Simulation summary

HSE06 gives a bismuth-for-molybdenum substitution (site 3 of 3) in CrMo$_{7}$N$_{8}$ (space group No. 156) (1/14 substitution) a density of states within about 0.4 eV of the Fermi level of 0.222 states/eV per atom, a spin polarisation near the Fermi level of -44.34 %, a net spin moment of the cell of 3.752 μB and a largest spin moment on one atom of 2.368 μB.

SOGGA11 gives a neutral scandium vacancy (next to 2 Ge, 3 Se and 1 Te) in Sc$_{4}$GeTeSe$_{2}$ (space group No. 10) (32-atom supercell) a density of states within about 0.4 eV of the Fermi level of 0.366 states/eV per atom.

PBEsol gives Co$_{5}$IrSc$_{6}$ (space group No. 65) a density of states within about 0.4 eV of the Fermi level of 0.507 states/eV per atom, a spin polarisation near the Fermi level of 5.85 %, a shear modulus (Hill average) of 61.49 GPa, a Young's modulus (Hill average) of 160.3 GPa, a largest spin moment on one atom of 0.242 μB and a Poisson's ratio (Hill average) of 0.303.

r2SCAN predicts that a bismuth-for-germanium substitution (site 1 of 2) in hexagonal Pd$_{2}$Ge (16.7% Bi substitution) has a density of states within about 0.4 eV of the Fermi level of 0.200 states/eV per atom.

r²SCAN+D3(BJ) predicts that a phosphorus-for-sulfur substitution (next to 1 Mo and 2 Re) in ReMo$_{2}$NbS$_{8}$ (space group No. 25) (1/16 substitution) has a density of states within about 0.4 eV of the Fermi level of 0.276 states/eV per atom.

HSE06 gives Fe8NiGa3 (space group P-1) (middle pair) a density of states within about 0.4 eV of the Fermi level of 0.326 states/eV per atom, a spin polarisation near the Fermi level of -30.54 %, a net spin moment of the cell of 46.2 μB and a largest spin moment on one atom of 3.105 μB.

r2SCAN predicts that Pt substituting for Pd (site 1 of 3) in Mg2Pd8Zn (space group P4/mmm) (1 in 32) has a density of states within about 0.4 eV of the Fermi level of 0.678 states/eV per atom.

PBEsol gives As substituting for N (site 3 of 4) in Ga3Al3N4P2 (space group P3m1) (1 in 12) a density of states within about 0.4 eV of the Fermi level of 0.050 states/eV per atom.

r²SCAN+SOC gives a cadmium-for-aluminum substitution (next to 6 Al and 8 Ni) in Al$_{4}$CuNi$_{2}$Pt (space group No. 99) (1/16 substitution) a density of states within about 0.4 eV of the Fermi level of 0.344 states/eV per atom.

rev-vdW-DF2 gives a tantalum-for-calcium substitution in AlZn$_{7}$Ca$_{2}$ (space group No. 115) (1/8 substitution) a density of states within about 0.4 eV of the Fermi level of 0.423 states/eV per atom.

LDA predicts that a neutral selenium antisite on the platinum site (site 2 of 3) in ordered PtSe$_{1.6}$Te$_{0.4}$ (space group No. 164) (45-atom supercell) has a density of states within about 0.4 eV of the Fermi level of 0.323 states/eV per atom.

MVS predicts that Hf substituting for Zr (site 2 of 2) in Zr4TiN5 (space group R-3m) (8.33% Hf) has a density of states within about 0.4 eV of the Fermi level of 0.345 states/eV per atom.

HSE12 predicts that CuZnLi$_{5}$ (space group No. 5) has a density of states within about 0.4 eV of the Fermi level of 0.305 states/eV per atom.

optB88-vdW gives B2 ruthenium monosilicide a density of states within about 0.4 eV of the Fermi level of 0.161 states/eV per atom.

BEEF-vdW predicts that a neutral cobalt vacancy (next to 4 B, 4 Co and 7 Fe) in Co$_{3}$Fe$_{5}$B$_{4}$ (space group No. 8) (36-atom supercell) has a density of states within about 0.4 eV of the Fermi level of 0.763 states/eV per atom, a spin polarisation near the Fermi level of -31.31 %, a net spin moment of the cell of 38.71 μB and a largest spin moment on one atom of 2.407 μB.

HSE06 predicts that Cr$_{2}$W (space group No. 227) has a density of states within about 0.4 eV of the Fermi level of 0.795 states/eV per atom.

r2SCAN predicts that a neutral aluminum antisite on the cobalt site in Al$_{4}$CuNi$_{2}$Co (space group No. 99) (32-atom supercell) has a density of states within about 0.4 eV of the Fermi level of 0.308 states/eV per atom, a spin polarisation near the Fermi level of -3.38 %, a net spin moment of the cell of 1.971 μB and a largest spin moment on one atom of 0.903 μB.

LDA (VWN)+SOC gives Cd$_{3}$Ni (space group No. 221) a density of states within about 0.4 eV of the Fermi level of 0.449 states/eV per atom.

PBEsol predicts that a neutral nitrogen vacancy in Ti$_{4}$SbN$_{2}$S (space group No. 187) (32-atom supercell) has a density of states within about 0.4 eV of the Fermi level of 0.593 states/eV per atom.

r²SCAN+D3(BJ) gives a neutral Se-on-W antisite in TaWS2Se2 (space group P3m1) (24-atom cell) a density of states within about 0.4 eV of the Fermi level of 0.439 states/eV per atom.

WC predicts that a neutral tantalum vacancy in TaTi$_{3}$N (space group No. 221) (40-atom supercell) has a density of states within about 0.4 eV of the Fermi level of 0.766 states/eV per atom.

PBEsol gives Al$_{3}$Co$_{3}$Ta$_{2}$ (space group No. 115) a density of states within about 0.4 eV of the Fermi level of 1.006 states/eV per atom, a spin polarisation near the Fermi level of -5.69 % and a largest spin moment on one atom of 0.565 μB.

r2SCAN predicts that MoTi$_{5}$C$_{4}$Si$_{2}$ (space group No. 156) has a density of states within about 0.4 eV of the Fermi level of 0.299 states/eV per atom.

rVV10 gives VPt3Te8 (space group P-3m1) a density of states within about 0.4 eV of the Fermi level of 0.532 states/eV per atom, a spin polarisation near the Fermi level of 39.59 % and a largest spin moment on one atom of 1.917 μB.